## bixbyite Sc$_{2}$O$_{3}$, Zr replacing Sc ($\mathrm{Zr_{Sc}}$), charge state +1, at the Sc site coordinated by 6 O at 2.08–2.16 Å
r2SCAN results
remark: such values missed their lab check, which had only other elements
mean initial-state Sc 2p binding energy shift of 6 atoms at 3.3 Å from the defect centre, relative to the pristine crystal: 0.29 eV
Sc 2p XPS binding energy shift from the pristine host (initial-state approximation, one atom 3.8 Å away from the defect center): 0.23 eV